Calculated properties

Formula & Space group & System & Method & Magnetic moment [μB/atom] \\
\hline
Ta2CrMn3 & R-3m & spins parallel & PBEsol & 0.4 \\